DFT results

BN (boron nitride) (Fmm2, no. 42) (+1.2% biaxial strain in the (010) plane) was studied in GFN1-xTB (tight binding), where its total energy per atom referenced to zero strain equals 8.635 meV per atom and its average in-plane stress (tensile positive) equals 12.07 GPa. Cu<sub>4</sub>Zn<sub>4</sub>AsP<sub>3</sub> (P-43m, no. 215) (-3% biaxial strain in the (001) plane) was studied in PBE (remark: doubtful), where its total energy per atom referenced to zero strain equals 8.536 meV per atom. Within LDA, KLaTi<sub>2</sub>O<sub>6</sub> (P4/mmm, no. 123) (+3% uniaxial strain along [100], other dimensions held) is found to have a total energy per atom referenced to zero strain of 10.21 meV per atom and a stress along the uniaxial loading direction (positive for tension) of 9.487 GPa. A nanosheet of MoS<sub>2</sub> (molybdenum(IV) sulfide) (+2.4% biaxial strain in its plane) was studied in PBE, where its total energy per atom referenced to zero strain equals 16.84 meV per atom and its avg. in-plane σ<sub>2D</sub> (tension > 0) equals 3.640 N/m.